compound  symmetry  theory  density [g/cm³]  energy above competing phases [meV/atom]
Nb2VO4  #58  r2SCAN+U  6.19  -17